First-principles data

Calculations on MgSnN$_2$ [P3m1] (using the MgGeN$_2$ cell parameters) with PBE+D3(BJ) yield a lowest optical phonon frequency at Γ (imaginary shown as negative) of 84.31 cm-1.